{"formula": "Mg₃ZnSe₄", "sg": "#215", "xc": "PBEsol+D3", "largest normal-mode wavenumber at the simulation cell's Brillouin-zone center [cm⁻¹]": 318.2, "50th-percentile optical transition energy [eV]": 5.787, "ν (Hill average)": 0.364, "speed of sound (longitudinal, polycrystalline) [km s⁻¹]": 4.519, "transverse sound velocity vt of the polycrystalline aggregate [km s⁻¹]": 2.089, "elastic Debye temperature θD [K]": 241.4}
{"formula": "BaSrAg4Pd2", "sg": "Amm2", "case": "1 + 1 superlattice", "xc": "PET-OMAD-S (machine-learned potential)", "largest normal-mode wavenumber at the simulation cell's Brillouin-zone center [cm⁻¹]": 162.2}